Simulation summary

DFT-r2SCAN gives Sc4RhSn4 [C2/m, no. 12] a bulk modulus of 85 GPa.
r2SCAN+rVV10 gives Rb5CoSe4 [Cmc2_1, no. 36] a bulk modulus of 16 GPa.
r2SCAN+rVV10 gives ZnSnBi2 [I-42d, no. 122] a bulk modulus of 42 GPa.
r2SCAN+U predicts that Ti11IrO24 [Pmmm, no. 47] has a bulk modulus of 236 GPa.
r2SCAN+U predicts that MoO(AsO4) [P4/n] has a bulk modulus of 50 GPa.
r2SCAN+rVV10 gives NaSn30MoSe32 [Cm, no. 8] a bulk modulus of 30 GPa.
r2SCAN+rVV10 predicts that perovskite BaZrS3 [Pnma] has a bulk modulus of 78 GPa.
DFT-r2SCAN gives Ta2MoOs [Fm-3m] a bulk modulus of 280 GPa.
r2SCAN+rVV10 gives Ca3Mg2Se5 [I-4] a bulk modulus of 58 GPa.
DFT-r2SCAN predicts that CdSnO2(OH)2 [C2/m, no. 12] has a bulk modulus of 99 GPa.
DFT-r2SCAN gives TiV47Ga15BC16 [Pm] a bulk modulus of 198 GPa.
DFT-r2SCAN predicts that Y3Si2 [P6_3mc, no. 186] has a bulk modulus of 72 GPa.
DFT-r2SCAN predicts that NbAlB [Cmcm, no. 63] has a bulk modulus of 192 GPa.
r2SCAN+U+rVV10 gives alpha-copper metavanadate a bulk modulus of 97 GPa.
DFT-r2SCAN gives NiCuGa3 [P3m1, no. 156] a bulk modulus of 125 GPa.
DFT-r2SCAN predicts that Mg2RhSi [P63/mmc] has a bulk modulus of 100 GPa.
DFT-r2SCAN predicts that Hf2Ta2C3 [C2/m] has a bulk modulus of 231 GPa.
DFT-r2SCAN predicts that TiVRe10N6 [R3m, no. 160] has a bulk modulus of 395 GPa.
r2SCAN+rVV10 gives Na2CdSnSe4 [I-4, no. 82] a bulk modulus of 23 GPa.
DFT-PBEsol gives Ni3BeSi2 [P-3m1, no. 164] a bulk modulus of 208 GPa.
DFT-r2SCAN predicts that Li2Ti4O9 [P-3c1, no. 165] has a bulk modulus of 115 GPa.
DFT-r2SCAN gives Y6Ni3Rh3Bi4Sb2 [Pmm2, no. 25] a bulk modulus of 94 GPa.
DFT-r2SCAN predicts that ScGe2 [Cmcm] has a bulk modulus of 86 GPa.
DFT-r2SCAN gives Co2NiGe3 [P2_12_12_1, no. 19] a bulk modulus of 156 GPa.